Simulation summary

formula & symmetry & case & method & remark & result & experiment \\
\hline
GaNO$_4$ & P3$_2$21, No. 154 & - & HSE06@PBE & - & calculated E$_g$ (direct) 5.762 eV & - \\
Ga$_4$TeSe$_2$S & P3m1, No. 156 & uniaxial strain ∥ [11-20]: -1% & PBE+D3(BJ) & - & energy relative to the unstrained structure 0.715 meV atom⁻¹; applied uniaxial stress (σ > 0 for tension) -0.839 GPa & - \\
IrCo$_3$Si$_4$ & R3, No. 146 & - & GFN1-xTB (tight binding) & - & Voigt–Reuss–Hill shear modulus 61.69 GPa; VRH-averaged elastic modulus E 165.2 GPa; elastic stiffness c11 257.7 GPa; elastic stiffness c12 135.8 GPa; elastic stiffness c13 130.1 GPa; elastic stiffness c33 230.8 GPa & - \\
TiSSe & P-3m1 & on the lattice of HfSSe & PBE+D3(BJ) & - & bulk modulus 13 GPa & - \\
tetragonal barium peroxide & I4/mmm, No. 139 & uniaxial strain ∥ [110]: +1.5% & DFT-PBEsol & - & calculated E$_g$ (direct) 1.976 eV & - \\
MgCdZnS$_3$ & P3m1, No. 156 & (0001)-plane biaxial strain: +2.4% & PET-OMat-S+D3(BJ) (machine-learned potential) & - & average volume per atom 23 Å³ per atom & - \\
HfSSe & P3m1, No. 156 & uniaxial strain ∥ [0001]: -1.5% & rev-vdW-DF2 & - & energy relative to the unstrained structure 0.760 meV atom⁻¹; applied uniaxial stress (σ > 0 for tension) -0.730 GPa & - \\
MnFeSSe & - & nanosheet & DFT-PBEsol & doubtful & net spin moment 0.3 μ_B/atom & - \\
Al2B4N5Sb & Amm2 & - & PET-MAD-S 1.6+D3(BJ) (machine-learned potential) & without LO-TO splitting & top zone-centre optical mode 1650 cm⁻¹ & - \\
KSc$_2$AgO$_4$ & C2/m, No. 12 & - & DFT (LDA) & - & m$_e$* 0.54 mₑ & - \\
Ge$_2$S$_2$TeSe & - & nanosheet, in-plane ε$_{xx}$ = ε$_{yy}$ = +0.8% & revPBE & - & density of states within about 0.2 eV of the Fermi energy 0.299 states/eV per atom & - \\
Pb$_2$TiMnO$_6$ & P4/mmm, No. 123 & (001)-plane biaxial strain: +1% & DFT-PBE & - & net spin moment 0.3 μ_B/atom & - \\
monoclinic Zn4TeSeS2 & Cm & - & SevenNet-l3i5 (machine-learned potential) & - & E$_f$ -0.7 eV/atom & - \\
WTeMo$_2$O$_{12}$ & Cm, No. 8 & - & DFT-PBEsol & - & smallest first-neighbour distance of tungsten 1.794 Å; distance from W to its farthest first-shell neighbor 2.087 Å & - \\
CdSiBi2 & P-4m2 & - & DFT-PBE & doubtful & average electron speed at the Fermi level 5.345 10⁵ m/s & - \\
ScLuTa$_2$O$_8$ & Imm2, No. 44 & - & SevenNet-0 (machine-learned potential) & - & lowest optical phonon frequency at Γ (imaginary shown as negative) 67.82 cm⁻¹ & - \\
La$_2$Ag$_2$Ge$_3$O$_{10}$ & I4/mmm, No. 139 & - & PBE+U & - & hole conductivity effective mass (directional harmonic mean) 1.624 mₑ & - \\
Mg$_3$Cd$_3$Sb$_4$ & P-42m, No. 111 & under an applied pressure of 1.5 GPa & DFT-PBEsol & - & calculated E$_{gap}$ 0.0 eV & - \\
TiCoCu$_2$ & P4mm, No. 99 & - & DFT-r2SCAN & - & N(E$_F$) 0.454 states/eV per atom & - \\
W2MoSi6 & C2/m & - & DFT-PBEsol & - & average volume per atom 13 Å³ per atom & - \\
ZrTi$_5$N$_6$ & C2/m, No. 12 & uniaxial strain ∥ [100]: +1% & GFN1-xTB (tight binding) & - & average volume per atom 9 Å³ per atom & - \\
wurtzite zinc selenide & P6$_3$mc, No. 186 & (0001)-plane biaxial strain: -3% & GLLB-SC & - & hole conductivity effective mass (directional harmonic mean) 0.312 mₑ & unstrained ZnSe (phase not stated): hole mass 0.6 m_e (300 K, zincblende and wurtzite not distinguished) \\
ScNbP$_2$ & Pmc2$_1$, No. 26 & - & MACE-MPA-0 (machine-learned potential) & - & bulk modulus 139 GPa & - \\
delta′-dititanium nitride & - & (001)-plane biaxial strain: +1.6% & PET-MAD-S 1.6 (machine-learned potential) & - & energy relative to the unstrained structure 7.676 meV atom⁻¹; mean in-plane stress σ$_∥$ (positive = tensile) 5.921 GPa & - \\
ilmenite TiFeO3 & R-3 & -1% uniaxial strain along [0001] & DFT-PBEsol & - & net spin moment 0.8 μ_B/atom & - \\
Al$_3$BiAs$_2$O$_{12}$ & C2, No. 5 & - & PW91 & doubtful: it includes the strain energy of another functional's geometry & E$_f$ -1.8 eV/atom & - \\
NbW$_2$CN$_2$ & P-6m2, No. 187 & (0001)-plane biaxial strain: -1.6% & SCAN & - & calculated E$_{gap}$ 0.0 eV & - \\
TiMo$_2$ReTe$_8$ & P-6m2, No. 187 & - & DFT (LDA) & - & average volume per atom 24 Å³ per atom & - \\
CuHfF$_6$ & P-1, No. 2 & [100], [010] shear strain component = +4.5% & DFT-PBEsol & doubtful & shear stress τ 1.496 GPa & - \\
SnSrTi2O6 & P4mm & - & DFT-PBE & - & hole conductivity effective mass (directional harmonic mean) 0.689 mₑ & - \\
GaAlAs$_2$ & P3m1, No. 156 & under an applied pressure of 1.5 GPa & DFT-PBE & - & m$_e$* 0.07 mₑ & - \\
Sn$_3$Pb$_2$Si & P3m1, No. 156 & - & MACE-MPA-0 (machine-learned potential) & - & lowest optical phonon frequency at Γ (imaginary shown as negative) 23.37 cm⁻¹ & - \\